DFT results

r2SCAN+rVV10 gives an unsaturated bond on Si coordinated by two Si atoms and one O atom close to where the HfO2/SiO2 film meets the Si(001) surface (model 2) (0.5 Å into the Si from interface 4, the lower (001) face of Si against SiO2, total charge 0, reaction: Si• + H2 → Si-H + H) (remark: one path at one site in one model; the released atom ends up bonded, not free; the same calculation in HSE06 missed its lab check) an initial-state energy, EIS, with the lone neutral dangling bond and H2 in the gas phase as the energy zero of -0.11 eV, a saddle-point energy relative to the neutral dangling bond and H2 at infinite separation of 0.77 eV, a FS energy referenced to the separated reactants, neutral dangling bond and gas-phase H2 of -0.33 eV and a reaction energy ΔEr with non-interacting reactants and non-interacting products of 0.99 eV.
RPBE predicts that a Ge dangling bond back-bonded to three Ge atoms near the Al2O3/Ge(001) interface (0.6 Å into the Ge from interface 2, the lower (001) face of Ge against Al2O3, total charge 0, reaction: Ge• + H2 → Ge-H + H) (remark: one path at one site in one model; the released atom ends up bonded, not free; an end point may not be fully relaxed; not checked against measurements) has an initial-state energy, EIS, with the lone neutral dangling bond and H2 in the gas phase as the energy zero of 0.54 eV, a saddle-point energy relative to the neutral dangling bond and H2 at infinite separation of 2.12 eV and a reaction energy ΔEr with non-interacting reactants and non-interacting products of 1.91 eV.
RPBE gives a Ga dangling bond with two As and one O back-bond near the Al2O3/Ga-terminated GaAs(001) interface (0.5 Å into the GaAs from interface 2, the lower cation-terminated (001) face of GaAs against Al2O3, total charge 0, reaction: Ga• + H2 → Ga-H + H) (remark: one path at one site in one model; the released atom ends up bonded, not free; not checked against measurements) an initial-state energy, EIS, with the lone neutral dangling bond and H2 in the gas phase as the energy zero of 0.60 eV, a saddle-point energy relative to the neutral dangling bond and H2 at infinite separation of 1.31 eV, a FS energy referenced to the separated reactants, neutral dangling bond and gas-phase H2 of 1.00 eV and a reaction energy ΔEr with non-interacting reactants and non-interacting products of 1.63 eV.
r2SCAN+rVV10 gives a Ga dangling bond back-bonded to three N atoms near the interface of SiO2 on the polar faces of Al0.25Ga0.75N (0.6 Å into the Al0.25Ga0.75N from interface 1, the metal face, (0001), of Al0.25Ga0.75N against SiO2, total charge 0, reaction: Ga• + H2 → Ga-H + H) (remark: one path at one site in one model; the H2 is bound to the site; the released atom ends up bonded, not free; not checked against measurements) an initial-state energy, EIS, with the lone neutral dangling bond and H2 in the gas phase as the energy zero of -0.36 eV, a saddle-point energy relative to the neutral dangling bond and H2 at infinite separation of 0.63 eV, a FS energy referenced to the separated reactants, neutral dangling bond and gas-phase H2 of -0.18 eV and a reaction energy ΔEr with non-interacting reactants and non-interacting products of 1.28 eV.
DFT (r2SCAN) gives an N(Si)2 dangling-bond defect near the interfaces of Si3N4 with the polar faces of GaN (5.5 Å into the amorphous Si3N4 from interface 1, the Ga face, (0001), of GaN against Si3N4, total charge 0, reaction: N• + H2 → N-H + H) (remark: one path at one site in one model; the released atom ends up bonded, not free; the start is hardly a minimum; not checked against measurements) an initial-state energy, EIS, with the lone neutral dangling bond and H2 in the gas phase as the energy zero of 1.10 eV.
hybrid DFT (HSE06) predicts that a Si_3≡C• defect near the interface of SiO2 on the polar faces of 4H-SiC (0.8 Å into the 4H-SiC from interface 2, the C face, (000-1), of 4H-SiC against SiO2, total charge 0, reaction: C• + H2 → C-H + H) (remark: one path at one site in one model; this method missed its lab check) has an initial-state energy, EIS, with the lone neutral dangling bond and H2 in the gas phase as the energy zero of 0.68 eV, a saddle-point energy relative to the neutral dangling bond and H2 at infinite separation of 0.72 eV and a reaction energy ΔEr with non-interacting reactants and non-interacting products of 0.08 eV.
hybrid DFT (HSE06) predicts that a •Si≡O_3 centre near the Si(110)/SiO2 interface (model 2) (3.5 Å into the amorphous SiO2 from interface 1, total charge 0, reaction: Si• + H2 → Si-H + H) (remark: one path at one site in one model; this method missed its lab check) has an initial-state energy, EIS, with the lone neutral dangling bond and H2 in the gas phase as the energy zero of 0.13 eV, a saddle-point energy relative to the neutral dangling bond and H2 at infinite separation of 0.76 eV, a FS energy referenced to the separated reactants, neutral dangling bond and gas-phase H2 of 0.50 eV and a reaction energy ΔEr with non-interacting reactants and non-interacting products of 0.42 eV.
LC-ωPBE predicts that a Si dangling bond (backed by two Si and one Ge, a model of the Pb1 centre) near the interface of SiO2 on Si0.75Ge0.25(001) coherently strained to Si (1.0 Å into the Si0.75Ge0.25 from interface 1, total charge 0, reaction: Si• + H2 → Si-H + H) (remark: one path at one site in one model; the same calculation in HSE06 missed its lab check) has an initial-state energy, EIS, with the lone neutral dangling bond and H2 in the gas phase as the energy zero of 0.13 eV, a saddle-point energy relative to the neutral dangling bond and H2 at infinite separation of 1.32 eV, a FS energy referenced to the separated reactants, neutral dangling bond and gas-phase H2 of 1.12 eV and a reaction energy ΔEr with non-interacting reactants and non-interacting products of 1.09 eV.
hybrid DFT (HSE06) gives a Si dangling bond with two Ge back bonds and one O back bond near the interface between a HfO2/SiO2 stack and Si0.75Ge0.25(001) strained to the Si lattice constant (0.4 Å into the Si0.75Ge0.25 from interface 4, the lower (001) face of Si0.75Ge0.25 against SiO2, total charge 0, reaction: Si• + H2 → Si-H + H) (remark: one path at one site in one model; the released atom ends up bonded, not free; this method missed its lab check) an initial-state energy, EIS, with the lone neutral dangling bond and H2 in the gas phase as the energy zero of -0.11 eV, a saddle-point energy relative to the neutral dangling bond and H2 at infinite separation of 0.89 eV and a reaction energy ΔEr with non-interacting reactants and non-interacting products of 0.89 eV.
r2SCAN+rVV10 gives a near-interface N dangling bond back-bonded to three Ga atoms in Al2SiO5/GaN(0001) (1.1 Å into the GaN from interface 2, the N face, (000-1), of GaN against Al2SiO5, total charge 0, reaction: N• + H2 → N-H + H) (remark: one path at one site in one model; the start was held apart, and is no minimum; the released atom ends up bonded, not free; not checked against measurements) an initial-state energy, EIS, with the lone neutral dangling bond and H2 in the gas phase as the energy zero of 0.56 eV.
RPBE gives a Ge dangling bond back-bonded to three Ge atoms near the GeO2/Ge(001) interface (0.9 Å into the Ge from interface 1, total charge 0, reaction: Ge• + H2 → Ge-H + H) (remark: one path at one site in one model; not checked against measurements) an initial-state energy, EIS, with the lone neutral dangling bond and H2 in the gas phase as the energy zero of 0.36 eV, a saddle-point energy relative to the neutral dangling bond and H2 at infinite separation of 2.07 eV and a reaction energy ΔEr with non-interacting reactants and non-interacting products of 1.85 eV.
RPBE predicts that a near-interface Si dangling bond with one Ge and two Si back-bonds at SiO2-covered Si0.5Ge0.5(001) strained to Si (0.8 Å into the Si0.5Ge0.5 from interface 2, total charge 0, reaction: Si• + H2 → Si-H + H) (remark: one path at one site in one model; the released atom ends up bonded, not free; the same calculation in HSE06 missed its lab check) has an initial-state energy, EIS, with the lone neutral dangling bond and H2 in the gas phase as the energy zero of 0.57 eV, a saddle-point energy relative to the neutral dangling bond and H2 at infinite separation of 1.59 eV and a reaction energy ΔEr with non-interacting reactants and non-interacting products of 1.40 eV.
r2SCAN+rVV10 gives Si_2O≡Si dangling bond near the Si(001)/HfO2 interface (0.6 Å into the Si from interface 2, the lower (001) face of Si against HfO2, total charge 0, reaction: Si• + H2 → Si-H + H) (remark: one path at one site in one model; the released atom ends up bonded, not free; the same calculation in HSE06 missed its lab check) an initial-state energy, EIS, with the lone neutral dangling bond and H2 in the gas phase as the energy zero of 0.09 eV, a saddle-point energy relative to the neutral dangling bond and H2 at infinite separation of 0.77 eV, a FS energy referenced to the separated reactants, neutral dangling bond and gas-phase H2 of 0.09 eV and a reaction energy ΔEr with non-interacting reactants and non-interacting products of 1.03 eV.
DFT (r2SCAN) gives an N-Ga3 dangling bond near the polar Al0.25Ga0.75N/Si3N4 interfaces (0.9 Å into the Al0.25Ga0.75N from interface 2, the N face, (000-1), of Al0.25Ga0.75N against Si3N4, total charge 0, reaction: N• + H2 → N-H + H) (remark: one path at one site in one model; the released atom ends up bonded, not free; the start is hardly a minimum; not checked against measurements) an initial-state energy, EIS, with the lone neutral dangling bond and H2 in the gas phase as the energy zero of 0.79 eV.
LC-ωPBE gives a Ga dangling bond (backed by three N) near the interface of SiO2 on the polar faces of GaN (0.7 Å into the GaN from interface 1, the Ga face, (0001), of GaN against SiO2, total charge 0, reaction: Ga• + H2 → Ga-H + H) (remark: one path at one site in one model; the released atom ends up bonded, not free; an end point may not be fully relaxed; not checked against measurements) an initial-state energy, EIS, with the lone neutral dangling bond and H2 in the gas phase as the energy zero of 0.05 eV, a saddle-point energy relative to the neutral dangling bond and H2 at infinite separation of 0.96 eV, a FS energy referenced to the separated reactants, neutral dangling bond and gas-phase H2 of 0.49 eV and a reaction energy ΔEr with non-interacting reactants and non-interacting products of 1.04 eV.
LC-ωPBE predicts that a Si dangling bond back-bonded to three C atoms near the Al2O3/4H-SiC(0001) interface (0.8 Å into the 4H-SiC from interface 1, the Si face, (0001), of 4H-SiC against Al2O3, total charge 0, reaction: Si• + H2 → Si-H + H) (remark: one path at one site in one model; the same calculation in HSE06 missed its lab check) has an initial-state energy, EIS, with the lone neutral dangling bond and H2 in the gas phase as the energy zero of 0.25 eV, a saddle-point energy relative to the neutral dangling bond and H2 at infinite separation of 0.76 eV, a FS energy referenced to the separated reactants, neutral dangling bond and gas-phase H2 of 0.61 eV and a reaction energy ΔEr with non-interacting reactants and non-interacting products of 0.53 eV.
hybrid DFT (HSE06) gives a Ga dangling bond with two Sb and one O back-bond near the Al2O3/Ga-terminated GaSb(001) interface (0.2 Å into the GaSb from interface 1, the upper cation-terminated (001) face of GaSb against Al2O3, total charge 0, reaction: Ga• + H2 → Ga-H + H) (remark: one path at one site in one model; the released atom ends up bonded, not free; not checked against measurements) an initial-state energy, EIS, with the lone neutral dangling bond and H2 in the gas phase as the energy zero of 0.29 eV, a saddle-point energy relative to the neutral dangling bond and H2 at infinite separation of 1.63 eV and a reaction energy ΔEr with non-interacting reactants and non-interacting products of 1.63 eV.
RPBE gives Si_2O≡Si dangling bond near the Si(001)/Al2O3 interface (0.6 Å into the Si from interface 1, the upper (001) face of Si against Al2O3, total charge 0, reaction: Si• + H2 → Si-H + H) (remark: one path at one site in one model; the released atom ends up bonded, not free; may include a change elsewhere in the stack; the same calculation in HSE06 missed its lab check) an initial-state energy, EIS, with the lone neutral dangling bond and H2 in the gas phase as the energy zero of 0.46 eV, a saddle-point energy relative to the neutral dangling bond and H2 at infinite separation of 1.21 eV and a reaction energy ΔEr with non-interacting reactants and non-interacting products of 1.40 eV.
LC-ωPBE gives a N3≡Ga• dangling bond near the Al2O3/Al0.25Ga0.75N(0001) interface (0.9 Å into the Al0.25Ga0.75N from interface 1, the Ga face, (0001), of Al0.25Ga0.75N against Al2O3, total charge 0, reaction: Ga• + H2 → Ga-H + H) (remark: one path at one site in one model; not checked against measurements) an initial-state energy, EIS, with the lone neutral dangling bond and H2 in the gas phase as the energy zero of 0.91 eV, a saddle-point energy relative to the neutral dangling bond and H2 at infinite separation of 1.49 eV and a reaction energy ΔEr with non-interacting reactants and non-interacting products of 1.12 eV.